Computed values

Compound	Symmetry	System	Theory	Work function [eV]	lab value
(010) Hf2TiIr3Zn3 surface	Cmcm	-	r2SCAN	4.14	-
Mo	Im-3m	(321) surface	r2SCAN	4.24	work function 4.14 eV ((321) face, relative to emitter average, field emission)
(110) ordered W0.5Mo0.5Tc surface	Fm-3m	-	r2SCAN	4.73	-
(110) NiGe4As2 surface	Pnma	no spin	r2SCAN	4.68	-
(211) RhPtAl2 surface	Fm-3m	-	PBEsol	4.59	-
(112) Mo2Tc surface	P4_2/mmc	-	r²SCAN+rVV10	4.31	-
Ta3Sb	Pm-3n	(211) surface	PBEsol	3.93	-
rhombohedral Sb	R-3m	(0001) surface	r²SCAN+rVV10	4.29	Sb (rhombohedral, R-3m): work function 4.6 eV
Cu4AlSi	P21/m	(010) surface	r2SCAN	4.71	-
Hf4BiN2	R-3m	(0001) surface	r²SCAN+rVV10	4.63	-
(10-12) Mo5Ru surface	P-3m1	-	r²SCAN+rVV10	4.76	-
CoNiGe4	P4/mmm	(112) surface, no spin	r2SCAN	4.83	-
(112) YCu2Si2 surface	I4/mmm	-	PBEsol	4.43	-
(001) YB2C2 surface	I4/mcm	-	r2SCAN	3.31	-
(111) fluorite-type copper dialuminide surface	-	-	PBEsol	4.39	-
(310) Pt5Ga3 surface	Cmmm	-	r2SCAN	4.65	-